Simulation summary

With r²SCAN+rVV10 with HSE06 band edges, we obtain for the potassium copper niobium selenide KCu2NbSe4 (Ama2) (remark: only lower bounds) a p type limit above valence band of -0.26 eV and a n type limit below conduction band of 0.50 eV. Calculations on ScVO4 (Cmcm) with r²SCAN with HSE06 band edges (remark: only lower bounds) yield a p type limit above valence band of 1.69 eV and a n type limit below conduction band of 0.23 eV. Calculations on half-Heusler PtTbSb with r²SCAN with HSE06 band edges yield a p type limit above valence band of -1.45 eV and a n type limit below conduction band of -0.58 eV. With r²SCAN with HSE06 band edges, we obtain for gamma-MnP4 a p type limit above valence band of -0.47 eV and a n type limit below conduction band of -0.32 eV. Calculations on Li4SeO5 (C2/c) with r²SCAN with HSE06 band edges (remark: only lower bounds) yield a p type limit above valence band of 1.33 eV and a n type limit below conduction band of 0.87 eV. Calculations on LiAlTe2 (I-42d) with r²SCAN+rVV10 with HSE06 band edges yield a p type limit above valence band of 0.28 eV and a n type limit below conduction band of 0.86 eV. Calculations on β-NaFeO2-type MgSiN2 with r²SCAN with HSE06 band edges yield a p type limit above valence band of 0.63 eV and a n type limit below conduction band of 0.77 eV. Calculations on AgZn2InTe4 (I-42m) with r²SCAN+rVV10 with HSE06 band edges yield a p type limit above valence band of 0.24 eV and a n type limit below conduction band of 0.55 eV.